Simulation summary

[DFT-PBEsol] VPtSe2Te2, sheet, on the lattice of TaPtSe2Te2: computed electronic band gap = 0.0 eV
[HSE12] BIn4P5 (space group R3m, rhombohedral) (remark: doubtful): computed electronic band gap = 0.6 eV
[DFT-PBEsol] Cu2NiTi (space group P21/m, monoclinic), (001) in-plane biaxial strain of +0.5%: computed electronic band gap = 0.0 eV
[GAM] Sc4SiTe3 (space group Pm-3m): computed electronic band gap = 0.0 eV
[HSE06+D3(BJ)] La2PBr2 (space group P-3m1): computed electronic band gap = 0.0 eV
[HISS+SOC] CuWS4 (space group P2/c), at 2 GPa: computed electronic band gap = 0.0 eV
[hybrid DFT (HSE06)] S6Ta3W (space group R3, rhombohedral): computed electronic band gap = 0.0 eV
[hybrid DFT (HSE06)] As2CdCoMgO8 (space group P1, triclinic): computed electronic band gap = 3.2 eV
[DFT (LDA)] ordered MgGeS1.5Se0.5 (space group C2/m, monoclinic): computed electronic band gap = 0.7 eV
[DFT (LDA)] CaSnO3 (space group P4/mbm): computed electronic band gap = 2.5 eV; vs experimental value: CaSnO3 (orthorhombic perovskite): band gap = 4.4 eV
[PBEsol+DMFT] Al2C2Cr3Hf (space group P3m1, trigonal): computed electronic band gap = 0.0 eV
[HSE06+D3(BJ)] C8H6N2O2Te4 (space group P-1, triclinic), +2% biaxial strain in (010), no Poisson relaxation: computed electronic band gap = 0.2 eV